Simulation summary

Within PET-MAD-S 1.6 (machine-learned potential), Sn<sub>5</sub>CdTe<sub>5</sub>Se (Cm) is found to have a volume of 32 Å³/atom.
A neutral Al-site vacancy (V<sub>Al</sub>) (next to 6 Al, 4 Ni and 4 Pt) in Ru-Pt-Ni-Al compound RuPtNi<sub>2</sub>Al<sub>4</sub> (P4mm) (simulation box of 32 atoms) was studied in r2SCAN, where its density of states within about 0.4 eV of the Fermi level equals 0.364 states/eV per atom.
Within r2SCAN, the (11-20) surface of Hf2AsP (R3m) (9.1 Å film) is found to have a mean distance to the nearest neighbour of 2.538 Å, a distance between the film's outermost nuclei of 7.716 Å and a shortest distance between two atoms of 2.427 Å.
Within HSE06, the (311) facet of purple plague (gold dialuminide) (film thickness 5.4 Å) (remark: doubtful) is found to have a density of states within about 0.2 eV of the Fermi level of 0.365 states/eV per atom.
Within HSE06, TaNb2Si6 (C222) is found to have a density of states within about 0.4 eV of the Fermi level of 0.246 states/eV per atom.
Within HSE06, Pb replacing Al (Pb<sub>Al</sub>) (site 2 of 2) in InAl<sub>4</sub>Te<sub>7</sub> (indium aluminum telluride) (Pmn2<sub>1</sub>) (1 out of 16) is found to have a computed widest gap near the Fermi level of 0.635 eV and a computed gap between filled and empty levels of 0.000 eV.
Within r2SCAN, the (10-11) facet of V-Mo compound VMo<sub>6</sub> (R-3m) (film thickness 7.5 Å) is found to have a work function of 4.1 eV.
A neutral Ga-site vacancy (V<sub>Ga</sub>) (site 4 of 5) in In<sub>2</sub>Ga<sub>5</sub>P<sub>4</sub>As<sub>3</sub> (Cm) (simulation box of 28 atoms) was studied in r2SCAN+D4, where its computed widest gap near the Fermi level equals 1.140 eV and its computed gap between filled and empty levels equals 0.000 eV.
Within PBEsol+DMFT, the Fe-Pt-Al compound Fe<sub>3</sub>PtAl<sub>4</sub> (P4/mmm) is found to have a largest lasting moment of a d shell in the paramagnet of 0.491 μB and a largest instantaneous moment of a d shell of 1.702 μB.
Within LDA, As replacing O (As<sub>O</sub>) (next to 2 Ti) in barium metatitanate (Amm2) (1 out of 24) is found to have a net spin moment of the cell of 1.001 μB and a largest spin moment on one atom of 0.324 μB.
Within r2SCAN+SOC, the (110) facet of Ba-Ca-Zn compound BaCaZn (P4/mmm) (film thickness 5.5 Å) (remark: doubtful: it includes the strain energy of another functional's geometry) is found to have a surface energy of 0.4 J/m2.
A neutral Y-on-Co antisite defect (Y<sub>Co</sub>) (site 5 of 5) in Y-Zr-Co compound YZr<sub>2</sub>Co<sub>9</sub> (R3m) (simulation box of 36 atoms) was studied in PBEsol, where its mean outward shift of the defect site's first shell of neighbours equals 0.140 Å and its largest shift of a host atom equals 0.301 Å.